DFT-PBEsol gives oxygen-site fluorine (FO) (site 3 of 8) in monoclinic SnSiO4 (space group P2_1) (substitution level 1/16) a unit-cell parameter a of 7.535 Å, a b-axis lattice constant of 7.562 Å, a c-axis length of 7.539 Å, an average distance from the dopant site to its 2 nearest neighbors of 1.773 Å and a relative variation of the volume per atom of 1.867 %.
DFT-PBE predicts that orthorhombic Si3Ge2Sn (space group Imm2) (remark: doubtful: the gap is so narrow that the bands may be inverted) has an average electron effective mass of 0.13 m₀.
PET-OMAD-S (machine-learned potential) predicts that a neutral S vacancy (site 4 of 4) in W3MoS4Te4 (space group Pm) (24-atom cell, from the pure elements) (remark: doubtful: it includes the strain energy of another functional's geometry) has a formation enthalpy of 2.35 eV.
PET-OMAD-S (machine-learned potential) gives hexagonal HfSi (hafnium monosilicide) (space group P6_3/mmc) a ΔHf of -0.49 eV atom⁻¹. Experimentally, HfSi (Pnma) has a formation enthalpy of -0.73719 eV/atom.